DFT results

According to PBEsol, RuCu2Ag (space group P3m1) has a single-crystal elastic constant C13 of 109.2 GPa, a single-crystal elastic constant C33 of 284.2 GPa, a single-crystal elastic constant C44 of 46.57 GPa, a ν_VRH of 0.356, a longitudinal sound velocity vl (polycrystalline) of 5.016 km/s and a polycrystalline transverse sound velocity of 2.371 km/s.

According to HISS, Sr2SiO4 (space group I4/mmm) has an atomic volume of 11.8 Å³ per atom.

At the r²SCAN+SOC level, ScZrW4 (space group F-43m) (-2.25% biaxial strain in the (111) plane, other dimensions held) shows a near-Fermi-level density of states (DOS, window half-width ≈ 0.2 eV) of 0.576 states/eV per atom, a total energy per atom referenced to zero strain of 29.42 meV/atom and an average in-plane normal stress (+ tensile, − compressive) of -11.93 GPa.

At the PBEsol level, RbIrS2 (space group R3m) shows a single-crystal elastic constant C13 of 41.15 GPa, a single-crystal elastic constant C33 of 103.0 GPa, a single-crystal elastic constant C44 of 31.73 GPa, a ν_VRH of 0.274, a longitudinal sound velocity vl (polycrystalline) of 4.377 km/s and a polycrystalline transverse sound velocity of 2.444 km/s.

According to SevenNet-0 (machine-learned potential), ScMoSnN (space group P-6m2) has a min. optical phonon freq. at Γ (imag. as negative) of 52.58 cm-1.

According to mBEEF, VPd2Cu (space group P4/mmm) has a near-Fermi-level density of states (DOS, window half-width ≈ 0.2 eV) of 0.813 states/eV per atom and an average Fermi velocity of 3.647 10⁵ m/s.

According to MS-B86bl, BaSrSnGe (space group Amm2) has an E_form of -0.66 eV per atom.

According to PET-OMAD-S (machine-learned potential), B2 RuAl (space group Pm-3m) has a longitudinal sound velocity vl (polycrystalline) of 6.453 km/s, a polycrystalline transverse sound velocity of 3.499 km/s and a θD from the mean sound velocity of 492.4 K.

At the LDA (VWN) level, CoPdAg2In (space group P3m1) (+0.8% biaxial strain in the (0001) plane) shows a near-Fermi-level density of states (DOS, window half-width ≈ 0.2 eV) of 1.345 states/eV per atom, a DOS spin polarization near EF of -71.82 % and a largest local spin magnetic moment μ_spin of 1.784 μ_B.

According to PET-MAD-S 1.6 (machine-learned potential), Mg3CdPd6Si2 (space group R3m) has an E_form of -0.64 eV per atom.

At the HSE06 level, Ca2AuCu (space group Fm-3m) shows an E_form of -0.38 eV per atom.

According to r²SCAN+rVV10+SOC, Ca2MnI6 (space group P-31m) has a magnetic moment of 0.56 Bohr magnetons per atom.

According to HISS, CdZn2Ga (space group P4/mmm) (remark: doubtful) has an average Fermi velocity of 14.93 10⁵ m/s.

At the optPBE-vdW level, SrCa5P3At3 (space group Cm) shows a calculated Eg^dir of 2.017 eV.

According to PBEsol, Rh2Ga2Ge (space group P-3m1) has an atomic volume of 15.4 Å³ per atom.

At the SG4 level, Zr2Au2GaAl (space group P-6m2) shows a near-Fermi-level density of states (DOS, window half-width ≈ 0.2 eV) of 0.762 states/eV per atom.